Task: estimate the (RPA+rSE)@PBEsol//r2SCAN+rVV10 result for the reaction 1/2 Br2(g) → Br(surface) on initially bare Si0.5Ge0.5(100), with buckled dimers (p(2×2)), after adsorbing 3.3 Br per nm² (periodic surface cell, 1.23 nm² in area) (remark: r2SCAN+rVV10 missed its lab check on metals; one random arrangement of the alloy).
Answer: mean reaction energy (from zero up to this coverage) -2.19 eV

Q: What does rev-vdW-DF2//r2SCAN+rVV10 give for the reaction HF(g) → HF(surface, split or whole) on OH-terminated a-InGaZnO₄ with 5.2 HF/nm² adsorbed (rearranged structure) (periodic surface cell, 1.16 nm² in area) (remark: not checked against measurements; a rebuilt layer, which a real surface needn't reach; one patch of a glass that a learned potential made)?
A: The mean reaction energy (from zero up to this coverage) is -1.14 eV and the mean reaction energy (from 3.4 per nm² up to this coverage) is -0.94 eV.

Task: estimate the HSE06//r2SCAN+rVV10 result for the reaction OH(surface) + 1/2 Cl2(g) → Cl(surface) + 1/2 O2(g) + 1/2 H2(g) on (0001) surface of GaN, three quarters of its topmost gallium atoms capped by OH and the remainder by H₂O, after exchanging 5.7 OH per square nanometer for chlorine (periodic surface cell, 1.05 nm² in area) (remark: not checked against measurements; a rebuilt layer, which a real surface needn't reach; the polar slab has an unscreened field; the starting surface has a lower form).
Answer: mean reaction energy (from zero up to this coverage) 1.17 eV

Q: What does RPBE//r2SCAN+rVV10 give for the reaction O(surface) + F2(g) → 2 F(surface) + 1/2 O2(g) on initially clean monoclinic HfO₂(1̄11) with 5.3 O per nm² each replaced by 2 F (periodic surface cell, 1.31 nm² in area) (remark: not checked against measurements)?
A: The mean reaction energy (from zero up to this coverage) is -4.45 eV.

Task: estimate the rev-vdW-DF2//r2SCAN+rVV10 result for the reaction O(surface) + F2(g) → 2 F(surface) + 1/2 O2(g) on originally adsorbate-free bixbyite In₂O₃(111) following oxygen-to-fluorine exchange (1.7 O removed per nm², 2 F added per O removed) (periodic surface cell, 1.78 nm² in area) (remark: not checked against measurements).
Answer: mean reaction energy (from zero up to this coverage) -4.92 eV

Task: estimate the RPBE//r2SCAN+rVV10 result for the reaction 1/2 F2(g) → F(surface) on Ru(0001), with a quarter layer of O in hcp hollows (2×2), after adsorbing 4.0 F per nm² (1.01 nm² cell) (remark: r2SCAN+rVV10 missed its lab check).
Answer: mean reaction energy (from zero up to this coverage) -2.65 eV

Q: What does HSE06//r2SCAN+rVV10 give for the reaction Cl(g) → Cl(surface) on germanium (100) surface, initially bare with p(2×2) buckled dimers, with 12.5 × 10¹⁴ Cl atoms/cm² adsorbed (periodic surface cell, 1.28 nm² in area) (remark: r2SCAN+rVV10 missed its lab check on metals; a rebuilt layer, which a real surface needn't reach)?
A: The mean reaction energy (from zero up to this coverage) is -2.88 eV.

Q: What does rev-vdW-DF2//r2SCAN+rVV10 give for the reaction 1/2 Cl2(g) → Cl(surface) on Pt(111) surface carrying 1.2 adsorbed chlorine atoms per nm², with no termination before adsorption (periodic surface cell, 0.80 nm² in area) (remark: r2SCAN+rVV10 missed its lab check; r2SCAN+rVV10's magnetism here may be an artefact)?
A: The mean reaction energy (from zero up to this coverage) is -1.45 eV.

Task: estimate the RPBE//r2SCAN+rVV10 result for the reaction NH2(surface) + 1/2 F2(g) → F(surface) + 1/2 N2(g) + H2(g) on β-Si₃N₄(0001) terminated by 6.0 NH₂ and 6.0 NH per nm², after substitution of 2.0 NH₂ per nm² by F (periodic surface cell, 1.50 nm² in area) (remark: not checked against measurements).
Answer: mean reaction energy (from zero up to this coverage) -3.08 eV

Q: What does RPBE//r2SCAN+rVV10 give for the reaction 1/2 O2(g) → O(surface) on 4H-SiC(0001), with one H on each top Si atom, after adsorbing 6.1 O per nm² (periodic surface cell, 0.98 nm² in area) (remark: r2SCAN+rVV10 missed its lab check on metals; a rebuilt layer, which a real surface needn't reach; on the hexagonally stacked one of this polytype's two terraces; this coverage is unstable against its neighbours, or a lower structure was missed)?
A: The mean reaction energy (from zero up to this coverage) is -3.29 eV and the mean reaction energy (from 2.0 per nm² up to this coverage) is -3.43 eV.

Q: What does HSE06//r2SCAN+rVV10 give for the reaction O(surface) + 2 HF(g) → 2 F(surface) + H2O(g) on rearranged form of fluorinated monoclinic ZrO2(-111), with F, after replacing 4.5 O per nm² by 2 F each (1.33 nm² cell) (remark: not checked against measurements; a rebuilt layer, which a real surface needn't reach)?
A: The mean reaction energy (from zero up to this coverage) is -1.11 eV and the mean reaction energy (from 3.0 per nm² up to this coverage) is -1.06 eV.

Q: What does r2SCAN+rVV10 give for the reaction 1/2 H2(g) → H(surface) on Al(100) surface carrying 0.8 adsorbed hydrogen atoms per nm², with no termination before adsorption (periodic surface cell, 1.27 nm² in area) (remark: this method missed its lab check)?
A: The mean reaction energy (from zero up to this coverage) is 0.04 eV.

Q: What does HSE06//r2SCAN+rVV10 give for the reaction 1/2 Br2(g) → Br(surface) on silicon (100) surface, initially bare with p(2×2) buckled dimers, with 1.7 × 10¹⁴ Br atoms/cm² adsorbed (periodic surface cell, 1.18 nm² in area) (remark: r2SCAN+rVV10 missed its lab check on metals)?
A: The mean reaction energy (from zero up to this coverage) is -2.30 eV.

Task: estimate the HSE06//r2SCAN+rVV10 result for the reaction HCl(g) → HCl(surface, split or whole) on initially bare amorphous Al₂O₃ surface at an adsorbed HCl coverage of 0.9 nm⁻² (periodic surface cell, 1.11 nm² in area) (remark: not checked against measurements; a rebuilt layer, which a real surface needn't reach; one patch of a glass that a learned potential made).
Answer: mean reaction energy (from zero up to this coverage) -2.33 eV

Task: estimate the rev-vdW-DF2//r2SCAN+rVV10 result for the reaction 1/2 Br2(g) → Br(surface) on Cu(111) surface carrying 9.1 adsorbed bromine atoms per nm², with no termination before adsorption (periodic surface cell, 0.66 nm² in area) (remark: r2SCAN+rVV10 missed its lab check; a rebuilt layer, which a real surface needn't reach).
Answer: mean reaction energy (from zero up to this coverage) -1.31 eV and mean reaction energy (from 6.1 per nm² up to this coverage) -0.21 eV

Q: What does rev-vdW-DF2//r2SCAN+rVV10 give for the reaction 1/2 F2(g) → F(surface) on initially bare Mo(110), after adsorbing 21.5 F per nm² (0.84 nm² cell) (remark: r2SCAN+rVV10 missed its lab check; a rebuilt layer, which a real surface needn't reach)?
A: The mean reaction energy (from zero up to this coverage) is -3.58 eV and the mean reaction energy (from 14.3 per nm² up to this coverage) is -2.83 eV.